Calculations on an O atom (neighbours Ga at 1.85 Å (which has 4 O), Ga at 1.85 Å (4 O), In at 2.26 Å (5 O); 2.37 Å from the defect) at an O vacancy (charge +2; the missing O was bonded to 2 Ga and 1 Zn; nearest metals Ga at 2.1 Å, Ga at 2.7 Å, Zn at 2.7 Å, Ga at 3.4 Å and Zn at 3.9 Å) in InGaZnO<sub>4</sub> (amorphous, quench rate = 270 K/ps) with LAK on r2SCAN geometries (remark: such values missed their lab check; a learned potential made the glass) yield a quadrupole coupling C_Q of ¹⁷O of 5.29 MHz and a field-gradient asymmetry η of 0.40. With HSE06 on r2SCAN geometries, we obtain for Ni substituting for Ga at a mixed (a+c) threading dislocation in hexagonal gallium(III) nitride (#186) (1/3⟨11-23⟩ dislocation on (1-100), line parallel to [0001], energetically preferred core among those found, defect–defect distance along the line 10.4 Å) (remark: not checked against measurements) a most stable charge state (at the core, Fermi level at mid-gap) of 0.00 e, a most stable charge state (in the bulk, Fermi level at mid-gap) of 0.00 e, a transition level above the bulk valence band (0/-1, at the core) of 1.64 eV and a transition level above the bulk valence band (0/-1, in the bulk) of 1.67 eV. Calculations on the gas-phase reaction ScF3 + H2O → ScF2(OH) + HF with PBE0-D3(BJ) (remark: not checked against measurements) yield a reaction enthalpy at 298 K of 51.0 kJ/mol and a reaction entropy at 298 K and 1 bar of 9 J/(mol K). Calculations on an intermediate of the gas-phase ligand exchange Rh(Me-amd)(CO)2 + BH3 → RhH(CO)2 + BH2N(C(CH3)(NCH3))(CH3) (singlet, with both the old and the new bonds; Me-amd: N,N'-dimethylacetamidinate) with ωB97X-D3(BJ) yield a B-N distance (bond that the reaction forms) of 1.52 Å and a B-N Mayer bond order (bond that the reaction forms) of 0.94. Calculations on a Ga atom (neighbours O at 1.90, 1.92, 1.95, 1.96 and 2.09 Å; nearest metal Ga at 2.80 Å; 2.12 Å from the defect) at an O vacancy (charge +1; the missing O was bonded to 3 Ga and 1 Zn; nearest metals Ga at 1.7 Å, Ga at 2.1 Å, Ga at 2.1 Å, Zn at 2.7 Å and Ga at 3.5 Å) in non-crystalline Ga-Zn oxide of metal composition Ga:Zn = 5:1 with LAK on r2SCAN geometries (remark: not checked against measurements; a learned potential made the glass; the isotropic part lacks core polarization; this form is never the stable one in HSE06) yield an isotropic ⁶⁹Ga hyperfine coupling of 25.3 MHz, a principal ⁶⁹Ga hyperfine value (smallest in size) of 17.6 MHz, a principal ⁶⁹Ga hyperfine value (middle in size) of 18.8 MHz and a principal ⁶⁹Ga hyperfine value (largest in size) of 39.4 MHz. Calculations on the gas-phase dissociative ionization e⁻ + WOCl4(SMe2) → WCl4(SMe2)⁺ + O + 2 e⁻ with B2GP-PLYP-D3(BJ)//ωB97X-D3(BJ) (remark: not checked against measurements) yield a thermochemical threshold energy at 0 K of 13.38 eV. Calculations on a wurtzite-phase ZnO(0001) layer between two rhodium (111) contacts held at the same potential (8 cation planes in the film, lattice mismatch taken up by straining the fcc rhodium, sharp-interface monodomain model) with RPBE on r2SCAN+rVV10 geometries (remark: not checked against measurements; carriers spilled into the film in r2SCAN+rVV10, so barriers and fields reflect a pinned band edge, not the interface) yield an out-of-plane electric field in the film (negative if it opposes the polarization) of 3.6 MV/cm. With DFT (r2SCAN), we obtain for a Zn atom (neighbours O at 1.90, 1.94, 2.00 and 2.03 Å; nearest metal Ga at 2.87 Å; 4.66 Å from the defect) at an O vacancy (charge +1; the missing O was bonded to 3 Ga; nearest metals Ga at 1.7 Å, Ga at 1.8 Å, Ga at 1.9 Å, Zn at 3.5 Å and Zn at 3.5 Å) in a-InGaZnO (In:Ga:Zn = 1:3:2) (remark: not checked against measurements; a learned potential made the glass; the isotropic part lacks core polarization; this form is never the stable one in HSE06) an isotropic ⁶⁷Zn hyperfine coupling of 18.1 MHz, a principal ⁶⁷Zn hyperfine value (smallest in size) of 17.0 MHz, a principal ⁶⁷Zn hyperfine value (middle in size) of 17.6 MHz and a principal ⁶⁷Zn hyperfine value (largest in size) of 19.8 MHz. With RPBE, we obtain for the C49 ZrSi2(001) / 7 atomic planes of N-terminated rock-salt TiN(111) / C49 ZrSi2(001) junction (lowest layer named first, shared in-plane supercell holding 4:15:4 surface cells, peak strain 3.8%, angle between close-packed rows across the lower interface 5°, across the upper 5°) (remark: the same calculation in r2SCAN missed its lab check; an idealized interface; a lower structure may exist) a work of adhesion (between the TiN and the upper ZrSi2) of 2.15 J/m². Calculations on subsurface interstitial O under the W(110) surface (1.8 O atoms/nm², most stable site 2.15 to 4.3 Å deep) with rev-vdW-DF2 (remark: this method missed its lab check on pure metals) yield an absorption energy (O taken from gaseous H2O minus H2, negative if exothermic) of 2.83 eV and an energy relative to O on the surface of 4.78 eV. With DFT (r2SCAN), we obtain for monoclinic Hf<sub>0.5</sub>Zr<sub>0.5</sub>O<sub>2</sub>, space group P21/c, doped with gallium (12.5% of cation sites) and containing 3.12% compensating oxygen vacancies (film constrained in plane to the (001) net of the polar phase, biaxially strained by +2%, own lowest-energy orientation, alloy modeled by one Hf<sub>14</sub>Zr<sub>14</sub>Ga<sub>4</sub>O<sub>62</sub> SQS) (remark: not checked against measurements) a mean static permittivity (at fixed strain) of 18.5, a static permittivity normal to the film (at fixed strain, with its long axis in the film's plane and its twofold axis in the film's plane) of 20.3, a mean optical permittivity of 4.56, a lowest principal static permittivity (at fixed strain) of 16.5, a middle principal static permittivity (at fixed strain) of 18.5 and a highest principal static permittivity (at fixed strain) of 20.4. Calculations on a single gas-phase pair of neutral Sc and Rh atoms (lowest-lying state found, measured from the free-atom dissociation limit) with scalar-relativistic MP2 (remark: not checked against measurements) yield an interaction energy (0.3 Å apart) of 6529.0 eV, an interaction energy (0.35 Å apart) of 4381.3 eV, an interaction energy (0.4 Å apart) of 3053.4 eV, an interaction energy (0.45 Å apart) of 2198.5 eV, an interaction energy (0.5 Å apart) of 1621.5 eV and an interaction energy (0.6 Å apart) of 930.4 eV. Calculations on the gas-phase reaction e + SnHI<sub>3</sub> → SnHI<sub>2</sub> + I⁺ + 2e with CCSD(T)//ωB97X-D3(BJ) (remark: not checked against measurements) yield a thermochemical threshold energy at 0 K of 12.71 eV. Calculations on oxygen interstitial (O_i) in a-In-Ga-Zn-O with In:Ga:Zn = 1:2:1 (avg. over sites) with hybrid DFT (HSE06) (remark: a learned potential made the glass; not checked against measurements, and a related check on crystals missed; the RPA puts such levels lower in energy) yield a transition level below conduction band (0/-2) of 1.14 eV. With r2SCAN+rVV10, we obtain for HfO<sub>2</sub> in the polar orthorhombic Pca2_1 structure doped with Si at 6.25% of cation sites and containing uncompensated O vacancies at 3.12% of O sites (zero external stress, random alloy modelled by one Hf<sub>30</sub>Si<sub>2</sub>O<sub>62</sub> SQS) a volume per cation site of 32.48 Å³ and a mean polar displacement of the anions from their fluorite sites of 0.258 Å. With r2SCAN+rVV10, we obtain for the reaction Si-O + H2O → Si-OH + H-O of one molecule with one Si-O bond in amorphous CaMgSi2O6 (at one 1.7 Å bond picked for a low transition state, with the attacked Si bonded to 5 O, and the leaving O to 2 Si at an angle of 126° to the bond, in the product) (remark: a learned potential made the glass; other bonds change too) a distance from the attacked Si to the leaving O of 2.73 Å, a distance from the attacked Si to the molecule's O of 1.74 Å, a distance from the molecule's O to the transferred H of 3.00 Å and a distance from the leaving O to the transferred H of 0.98 Å. With ωB97M-V//r2SCAN+rVV10, we obtain for the reaction Hhfac → hfac* + H* (by O-H scission; Hhfac = hexafluoroacetylacetone (enol)) on amorphous HfO2 with 6.7 OH per nm² (1.19 nm² cell) (remark: not checked against measurements; one patch of a glass that a learned potential made) a reaction energy (from the separated reactants to the adsorbed products) of -1.82 eV. With DFT (r2SCAN), we obtain for substitutional Ti on the Si site at the interstitial-type Frank partial dislocation in cubic silicon (#227) (Burgers vector 1/3⟨111⟩, line along ⟨110⟩, fault plane (111), core structure: 5/7 ring, with every atom fourfold, one defect per 15.4 Å of line) a distance from Ti to its nearest atom (at the core, charge 0) of 2.45 Å, a Löwdin charge of Ti (at the core, charge 0) of 0.80 e, a distance of its best site from the core's centre (charge 0) of 1.8 Å and an excess Voronoi volume of its best site in the clean core (charge 0) of 5.0 %. Calculations on gaseous Ir(acac)3 (name: tris(acetylacetonato)iridium) with ωB97M-V//ωB97X-D3(BJ) yield a Ir 5d share of the orbital emptied by vertical ionization of 66 %, a O 2p share of the orbital emptied by vertical ionization of 21 %, a C 2p share of the orbital emptied by vertical ionization of 10 % and a root-mean-square radius of the orbital emptied by vertical ionization of 1.7 Å. Calculations on ZrO<sub>2</sub> (polar orthorhombic, No. 29) doped with Sc and V on 9.38% and 9.38% of the cation sites respectively (zero external stress, random alloy modelled by one Zr<sub>26</sub>Sc<sub>3</sub>V<sub>3</sub>O<sub>64</sub> SQS) with r2SCAN+rVV10 yield an effective coordination number of O of 3.1 and a mean bond length of O of 2.083 Å. With harmonic transition-state theory on r2SCAN+rVV10//rev-vdW-DF2, we obtain for the surface reaction HF(ads) → F(ads) + H(ads) on Al/Co-terminated CoAl(110) (remark: the same calculation in rev-vdW-DF2 missed its lab check on barriers; the slab's lower magnetic state isn't used) a log10 of the forward rate constant in s⁻¹ (200 °C) of 11.5, a log10 of the forward rate constant in s⁻¹ (300 °C) of 11.5, a log10 of the forward rate constant in s⁻¹ (400 °C) of 11.5, a log10 of the backward rate constant in s⁻¹ (300 °C, per site at unit coverages) of -1.9 and a log10 of the reaction probability per collision from the gas (300 °C) of -0.4. With r2SCAN + Landauer transport, we obtain for the bcc Mo(110) / 7 atomic planes of N-terminated WC-type TaN(0001) / bcc Mo(110) junction (listed from the bottom up, matched at 15:14:15 surface cells, strained by up to 0.9%, close-packed rows parallel) (remark: this method missed its lab check on sharp joins of pure metals; an idealized interface) a specific resistance of 22.7 fΩ m², a mean electron reflection probability of 96.3 % and a Landauer conductance per area of 0.04235 ×10¹⁵ S/m². With DFT (r2SCAN), we obtain for the complex formed by an O monovacancy and an Al dopant on a La site in hexagonal lanthanum(III) oxide (most stable geometry for each charge state) (remark: not checked against measurements) a transition level above valence band (+2/+1) of 3.02 eV, a pressure coefficient of the transition level's height above the valence band (+2/+1) of -6 meV/GPa and a pressure coefficient of the transition level's depth below the conduction band (+2/+1) of 8 meV/GPa. Calculations on the reaction Al(C2H5)3(g) + Rh(CH2CHCH2)(CO)2(g) → RhAl(s) + CH3CHCH2(g) + 3 C2H4(g) + 2 CO(g) + H2(g) with ωB97M(2) with measured sublimation enthalpies and rev-vdW-DF2's formation energy of the solid (remark: the same calculation in ωB97M-V missed its lab check) yield a reaction enthalpy at 298 K of 0.55 eV. With rev-vdW-DF2//r2SCAN+rVV10, we obtain for BCl<sub>3</sub> adsorbed on the clean MgO(100) surface (non-dissociative adsorption, θ = 0.71 nm⁻²) (remark: not checked against measurements; a bond of the surface opens) an adsorption energy (negative if bound) of -1.98 eV. With harmonic transition-state theory on optB88-vdW//rev-vdW-DF2, we obtain for the reaction C2H4* → 2 CH2* on Si-terminated C49-TiSi2(021) (axes a < c < b) (remark: the same calculation in rev-vdW-DF2 missed its lab check on barriers) a log10 of the forward rate constant in s⁻¹ (200 °C) of 5.3, a log10 of the forward rate constant in s⁻¹ (300 °C) of 6.6, a log10 of the forward rate constant in s⁻¹ (400 °C) of 7.6, a log10 of the backward rate constant in s⁻¹ (300 °C, per site at unit coverages) of 5.2 and a log10 of the reaction probability per collision from the gas (300 °C) of -0.8. Calculations on Cu diffusion via vacancies in hexagonal molybdenum monocarbide (#187) (Mo-site species + V_Mo pair, chemical-potential range cut off by elemental precipitation or spontaneous vacancies, stability against other compounds not imposed) with RPBE on r2SCAN geometries (remark: the same calculation in r2SCAN missed its lab check; diffusion in real samples may be far faster) yield an activation energy of diffusion with equilibrium vacancies (Mo-rich) of 7.76 eV and an activation energy of diffusion with equilibrium vacancies (C-rich) of 7.39 eV. With r2SCAN+rVV10//rev-vdW-DF2, we obtain for ScBr<sub>3</sub> on the Sc/Si-terminated ScSi(010) surface (c < a < b setting) (remark: the same calculation in rev-vdW-DF2 missed its lab check; the program warned about an electronic state) an adsorption energy (negative if bound) of -4.27 eV and a formation energy (against Sc(s), HBr(g) and H2(g)) of -8.91 eV. Calculations on the gas-phase reaction HfCl3(NH2) → HfCl3 + NH2 with a collision-limit estimate on CCSD(T)//PBE0-D3(BJ) (remark: not checked against measurements) yield a log10 of an upper bound on the high-pressure rate constant in s⁻¹ (200 °C) of -31.9, a log10 of an upper bound on the high-pressure rate constant in s⁻¹ (300 °C) of -23.4 and a log10 of an upper bound on the high-pressure rate constant in s⁻¹ (400 °C) of -17.4. Calculations on Cu adatom on a free-standing 1H-MoTe<sub>2</sub> monolayer with a V_Te2 column vacancy (top and bottom Te of the same column missing) with r2SCAN+rVV10 (remark: this method missed its lab check) yield a binding energy (at its deepest site, against the free atom, positive if bound) of 3.14 eV, an energy relative to the free atom (at the transition state for passing through) of -2.38 eV, an energy relative to bulk Cu (at its deepest site) of 0.99 eV, an energy relative to bulk Cu (at the transition state for passing through) of 1.76 eV, an energy relative to an adatom on the pristine sheet (at its deepest site) of -1.39 eV and an energy relative to an adatom on the pristine sheet (at the transition state for passing through) of -0.62 eV. With r2SCAN+rVV10, we obtain for the reaction O-H* + AlMe3 → O-AlMe2* + CH4 (first ligand exchange) on alpha-cristobalite SiO<sub>2</sub> (101) surface, single silanol coverage 4.9 /nm² (lateral cell area of 1.63 nm²) a Bader charge of the reacting O atom at the transition state of -1.57 e, a Bader charge of the reacting H atom at the transition state of 0.54 e, a Bader charge of the reacting Al atom at the transition state of 2.43 e and a Bader charge of the reacting C atom at the transition state of -0.68 e. With RPBE, we obtain for a pseudomorphic Cu film on Pt(100) (remark: the same calculation in r2SCAN+rVV10 missed its lab check on wetting) an energy per atom to add monolayer 1 from the unstrained bulk metal (negative if it wets) of -0.35 eV, an energy per atom to add monolayer 2 from the unstrained bulk metal of 0.04 eV, an energy per atom to add monolayer 3 from the unstrained bulk metal of 0.01 eV, a change in surface energy from the first monolayer, against the bulk metal of -0.70 J/m², a binding energy per atom of the first monolayer against free atoms (positive if bound) of 3.39 eV and an energy per atom to bury the first monolayer under the substrate's top layer of 0.07 eV.